Calculated properties

stannite InZn2CuSe4 by r2SCAN → electronic contribution to the dielectric constant 8.13, ε_ionic 2.97, refractive index (RI) 2.85, optical anisotropy Δn 0.047, normal-incidence reflectivity from ε_∞ 0.231, high-frequency polarizability α_∞ 31.8 Å³ per formula unit
alpha-UNa2O4 by r2SCAN → electronic contribution to the dielectric constant 3.58, ε_ionic 6.74, refractive index (RI) 1.89, optical anisotropy Δn 0.471, normal-incidence reflectivity from ε_∞ 0.095, high-frequency polarizability α_∞ 10.7 Å³ per formula unit
TiCaBaO4 (P21/m) by r2SCAN (remark: has imaginary modes) → electronic contribution to the dielectric constant 3.36, refractive index (RI) 1.83, optical anisotropy Δn 0.060, normal-incidence reflectivity from ε_∞ 0.086, high-frequency polarizability α_∞ 12.4 Å³ per formula unit, highest polar LO phonon frequency 872 1/cm
CH4CsN3 (Pnma) by r2SCAN and r2SCAN+rVV10 → electronic contribution to the dielectric constant 3.02, refractive index (RI) 1.74, optical anisotropy Δn 0.106, normal-incidence reflectivity from ε_∞ 0.073, high-frequency polarizability α_∞ 9.39 Å³ per formula unit, highest polar LO phonon frequency 3444 1/cm
CrKS2 (R-3m) by r2SCAN and HSE06 → electronic contribution to the dielectric constant 5.87, ε_ionic 3.37, refractive index (RI) 2.42, optical anisotropy Δn 0.518, normal-incidence reflectivity from ε_∞ 0.173, high-frequency polarizability α_∞ 12.1 Å³ per formula unit
FeNd4OS6 (P63mc) by r2SCAN and HSE06 → electronic contribution to the dielectric constant 6.56, ε_ionic 13.3, refractive index (RI) 2.56, optical anisotropy Δn 0.040, normal-incidence reflectivity from ε_∞ 0.192, high-frequency polarizability α_∞ 39.4 Å³ per formula unit
WO2F2 (Cmcm) by HSE06 → electronic contribution to the dielectric constant 3.50, refractive index (RI) 1.87, optical anisotropy Δn 0.373, normal-incidence reflectivity from ε_∞ 0.092, high-frequency polarizability α_∞ 6.75 Å³ per formula unit
HfBa2Te2S2 (I4/mmm) by HSE06 → electronic contribution to the dielectric constant 7.32, refractive index (RI) 2.71, optical anisotropy Δn 0.038, normal-incidence reflectivity from ε_∞ 0.212, high-frequency polarizability α_∞ 35.1 Å³ per formula unit
CaZnFeAs2O10 (P-1) by HSE06 → electronic contribution to the dielectric constant 3.49, refractive index (RI) 1.87, optical anisotropy Δn 0.198, normal-incidence reflectivity from ε_∞ 0.092, high-frequency polarizability α_∞ 19.9 Å³ per formula unit
MoO3 (P63) by HSE06 → electronic contribution to the dielectric constant 5.17, refractive index (RI) 2.27, optical anisotropy Δn 0.121, normal-incidence reflectivity from ε_∞ 0.151, high-frequency polarizability α_∞ 6.78 Å³ per formula unit [measured: MoO3 (Pnma): electronic permittivity 5 (300 K, average over directions), refractive index 2.3]
IrTa(PO4)3 (P1) by r2SCAN and HSE06 → electronic contribution to the dielectric constant 3.39, ε_ionic 6.41, refractive index (RI) 1.84, optical anisotropy Δn 0.047, normal-incidence reflectivity from ε_∞ 0.087, high-frequency polarizability α_∞ 24.1 Å³ per formula unit
NASICON-type CdZr4P6O24 by r2SCAN → electronic contribution to the dielectric constant 2.94, ε_ionic 6.13, refractive index (RI) 1.71, optical anisotropy Δn 0.001, normal-incidence reflectivity from ε_∞ 0.069, high-frequency polarizability α_∞ 47.5 Å³ per formula unit
CoCu2O3 (Pmmn) by r2SCAN+U and HSE06 → electronic contribution to the dielectric constant 5.38, ε_ionic 5.35, refractive index (RI) 2.32, optical anisotropy Δn 0.403, normal-incidence reflectivity from ε_∞ 0.158, high-frequency polarizability α_∞ 8.62 Å³ per formula unit
MgAlBO4 (Pnma) by HSE06 → electronic contribution to the dielectric constant 2.79, refractive index (RI) 1.67, optical anisotropy Δn 0.037, normal-incidence reflectivity from ε_∞ 0.063, high-frequency polarizability α_∞ 5.40 Å³ per formula unit [measured: refractive index 1.69 (sinhalite, single crystal, at 589 nm, mean of the principal indices), size of the birefringence 0.039 (sinhalite, at 589 nm)]
AuNa2KO2 (Pnnm) by HSE06 → electronic contribution to the dielectric constant 3.18, refractive index (RI) 1.78, optical anisotropy Δn 0.041, normal-incidence reflectivity from ε_∞ 0.079, high-frequency polarizability α_∞ 10.8 Å³ per formula unit
Ta3WP6O24 (R3) by HSE06 → electronic contribution to the dielectric constant 3.16, refractive index (RI) 1.78, optical anisotropy Δn 0.022, normal-incidence reflectivity from ε_∞ 0.078, high-frequency polarizability α_∞ 48.6 Å³ per formula unit